Simulation summary

1. AlSiSe3 [P-31m]: r2SCAN+rVV10 shear modulus 21 GPa, Young's modulus 54 GPa
2. Al2 Cu2 Se3 Te1 [C2, #5]: r²SCAN shear modulus 30 GPa, Young's modulus 79 GPa
3. CuPt-ordered In2SbAs: r2SCAN+rVV10 shear modulus 24 GPa, Young's modulus 63 GPa
4. ZrNiCuZn intermetallic [F-43m, #216]: r²SCAN shear modulus 32 GPa, Young's modulus 89 GPa